DFT results

formula & space group & case & experimental value & method & result \\
\hline
Th2Cu2Sn & P4/mbm & - & - & r2SCAN+rVV10 & shear modulus 32 GPa; E 86 GPa \\
BaY2PdO5 & P4/mbm & - & - & an optimally tuned hybrid with spin-orbit coupling & calculated band gap 4.4 eV \\
rock salt holmium monoselenide & Fm-3m & - & - & r2SCAN & density 8.74 g/cm^3; signed distance to the hull of all other phases (positive above) 7 meV per atom; total DOS at the Fermi energy 0.46 per eV per atom \\
Ni2Co(PO4)2 & P21 & - & - & r2SCAN+U, with HSE06's ε∞ & static dielectric constant 7 \\
Na3LiWO5 & P-1 & - & - & HSE06 & calculated band gap 5.0 eV \\
Cs2NaGaF6 & R-3m & - & - & HSE06 & calculated smallest valence-to-conduction band separation at the same k-point 8.66 eV \\
InSb3Se6 & R3m & - & - & AMSET without the carriers' screening of phonons (r2SCAN's bands fitted to HSE06's, with spin-orbit coupling) & electron mobility at 600 K (AMSET) 103 cm²/Vs; maximum n-type power factor at 600 K (AMSET) 12.0 μW/(cm K²); Seebeck coefficient calculated with AMSET at 600 K and an electron concentration of 10¹⁹ cm⁻³ -194 uV/K; peak n-type ZT at 600 K with an assumed lattice thermal conductivity 0.31; AMSET-calculated n-type mobility at 600 K along the axis with the second-highest mobility 127 cm²/Vs; inverse electron lifetime due to polar phonons in the impurity-free crystal at 600 K 71.7 per ps \\
La4CoNi & Pmc21 & - & - & r2SCAN & bulk elastic modulus 39 GPa \\
ordered AgInTe0.5S1.5 & C2 & - & - & r2SCAN+rVV10 & formation enthalpy -0.5 eV per atom \\
ReAlGe & P4/nmm & - & - & r2SCAN & density 11.01 g/cm^3; signed distance to the hull of all other phases (positive above) 33 meV per atom \\
Sc7Al3 & Immm & - & - & PBEsol & net spin moment 0.0 μ_B/atom \\
HfCuSi & Pnma & (210) slab & - & r2SCAN & workfunction 4.3 eV \\
Y3MgRh4 & R-3m & - & - & r2SCAN & r2SCAN resistivity of a square wire of width 8 nm at 300 K, including any spin-orbit correction 27.0 micro-ohm cm; Drude momentum relaxation time of electrons at 300 K in r2SCAN, with any spin-orbit coupling correction included 33.9 fs; phonon-limited resistivity at 77 K from the Ziman formula (r2SCAN, including any spin-orbit correction) 1.05 micro-ohm cm; ωp (r2SCAN + SOC correction, if any) 4.98 eV; temperature coefficient of the phonon-limited resistivity at 300 K 0.353 % per K; resistivity along the most resistive direction divided by that along the least resistive (r²SCAN, any spin-orbit correction included) 1.08 \\
Bi3InS6 & R3m & - & - & HSE06 & calculated band gap 1.4 eV \\
GeAsN3 & P21 & - & - & r2SCAN & formation enthalpy 0.3 eV per atom \\
Y2CoSn6 & Cmmm & - & - & Meep, on r2SCAN & polarization extinction ratio (PER) of the wire grid at 248 nm 25.3 dB; wire-grid polarizer transmittance at 248 nm 50 % \\
Ti5ZnGa3 & P63/mcm & - & - & G0W0 from r2SCAN & τe at 2 eV (G₀W₀) 3.7 fs; inelastic mean free path of electrons at 2 eV from one-shot GW 0.4 nm; inelastic mean free path of electrons at 5 eV from one-shot GW 0.3 nm; G0W0 quasiparticle lifetime of holes 2 eV below the Fermi level 3.3 fs; hot-hole inelastic mean free path λh at 2 eV from one-shot GW 0.9 nm \\
CuMg2GaS4 & Pmn21 & temperature: 300 & - & r2SCAN & c-axis lattice thermal conductivity at 300 K from the Boltzmann transport equation with r2SCAN 5.83 W m-1 K-1 \\
AuScS2 & R-3m & start: r²SCAN & - & G0W0 from r2SCAN & min. Eg^dir (G0W0, r2SCAN start) 3.35 eV; minimum direct gap minus fundamental gap from G0W0 on top of r2SCAN 0.84 eV \\
La4BiTe7 & P-4m2 & - & - & r2SCAN+rVV10, with independent particles & k_film(365 nm) 1.79; 365 nm refractive index (RI) of the film 3.14 \\
chalcopyrite LiInTe2 & I-42d & - & - & derived from AMSET without the carriers' screening of phonons (r2SCAN's bands fitted to HSE06's, with spin-orbit coupling), and from the phonons' Boltzmann equation (r2SCAN+rVV10) & ZT_max (p-type, T = 300 K, calculated κph) 0.0374 \\
RhTh3Te2 & P4/mmm & - & - & Meep, on r2SCAN+rVV10 & polarization extinction ratio (PER) of the wire grid at 365 nm 33.2 dB; wire-grid polarizer transmittance at 365 nm 64 % \\
Cu2SiS3 & Cmc21 & temperature: 600, carriers: electrons, doping: 19 & - & r2SCAN & AMSET-calculated n-type mobility at 600 K along the axis with the second-highest mobility 36 cm²/Vs; Fröhlich scattering fraction for electrons in the impurity-free crystal at 600 K 83 %; inverse electron lifetime due to polar phonons in the impurity-free crystal at 600 K 51.8 per ps; AMSET-calculated mobility at 600 K for an electron concentration of 10¹⁹ cm⁻³ 25 cm²/Vs; n-type electrical conductivity from AMSET at a carrier density of 10¹⁹ cm⁻³ and T = 600 K 40 S/cm; maximum n-type power factor along the best axis at 600 K (AMSET) 24.2 μW/(cm K²) \\
ZrBr & R-3m & - & - & r2SCAN+D4 & formation enthalpy -1.2 eV per atom \\
Cr2C (dichromium carbide) & P-31m & - & - & PBEsol & density 6.72 g/cm^3; signed distance to the hull of all other phases (positive above) 53 meV per atom; total DOS at the Fermi energy 0.93 per eV per atom \\
AlMoO3 & P21/m & - & - & r2SCAN+U & shear modulus 62 GPa; E 160 GPa \\
ferroelectric LiNbO3 & R3c & temperature: 300 & thermal conductivity 4.5 W/(m K) (single crystal, in the basal plane, 300 K) & HSE06 & lattice thermal conductivity along the most conductive direction at 300 K from the Boltzmann transport equation with HSE06 4.93 W m-1 K-1; mean phonon thermal conductivity κph at 300 K for isotopically pure material (Boltzmann transport, HSE06) 4.02 W m-1 K-1; proportion of heat-carrying phonon scattering due to 4-phonon interactions at 300 K (Peierls-Boltzmann equation, HSE06 hybrid functional) 8.5 %; phonon MFP at 50% of cumulative κL at 300 K from the HSE06 Boltzmann transport equation 10.5 nm; lattice thermal conductivity along the a axis at 300 K from the Boltzmann transport equation with HSE06 3.55 W m-1 K-1; bb component of the lattice thermal conductivity tensor at 300 K (BTE with HSE06 force constants) 3.55 W m-1 K-1 \\
WGeAs & C2/m & (001) surface & - & r2SCAN & workfunction 5.1 eV \\
LuCuGe & P-6m2 & - & - & r2SCAN & bulk elastic modulus 98 GPa \\
BaZn2(PO4)2 & P21/c & - & - & r2SCAN & phonon mean free path at 50% cumulative lattice thermal conductivity at 300 K (BTE, r2SCAN) 20.1 nm; four-phonon scattering rate of heat-carrying phonons normalized to their total rate at 300 K (Boltzmann equation, r2SCAN functional) 33.8 % \\
NaGdCu2F8 & I422 & - & - & Boltzmann equation in the hybrid HSE06 & wave-like tunneling fraction of κL at 300 K from the Boltzmann transport equation with HSE06 24.22 %; average frequency-normalised phonon broadening at 300 K at the HSE06 level 5.4 % \\
Zr3NbC4 & R-3m & - & - & phonons alone in r2SCAN, at 300 K & r2SCAN electron mean free path at 300 K, including any spin-orbit correction 4.8 nm; phonon-limited electrical resistivity at 300 K (r2SCAN, including any spin-orbit correction) 36.96 micro-ohm cm \\